Calculated properties

| Formula | Space group | Case | Theory | Remark | Result |
|---|---|---|---|---|---|
| Sr3Ga2As4 | C2/c | carriers: electrons | PBEsol, with HSE06's band energies | not converged | best-axis electron mobility from a full-matrix-element calculation 180 cm2/V·s; n-type weighted mobility μn(md*/m0)^(3/2) 56 cm2/V·s; electron transport relaxation time τe 27 fs |
| CuPt2S4 | P2/m | temperature: 300, mass of: Cu, mass: 200.0 | Boltzmann equation in r2SCAN, with Cu's mass set to 200 | - | average lattice thermal conductivity at 300 K (BTE, r2SCAN) with the atomic mass of one element changed 4.94 W m⁻¹ K⁻¹; r2SCAN Boltzmann-transport lattice thermal conductivity κl along the best-conducting direction at 300 K after mass substitution on one element 5.85 W m⁻¹ K⁻¹; smallest principal component of the lattice thermal conductivity tensor at 300 K from the Boltzmann transport equation with r²SCAN and a modified mass for one element 4.20 W m⁻¹ K⁻¹; lattice thermal conductivity anisotropy κ_max/κ_min at 300 K with one element's mass changed (BTE, r2SCAN) 1.39; direction-averaged κL at 300 K without isotope scattering (r2SCAN phonon BTE, modified atomic mass for one element) 5.00 W m⁻¹ K⁻¹; mean phonon Γ/ω at 300 K (r2SCAN BTE, atomic mass of one species altered) 1.35 % |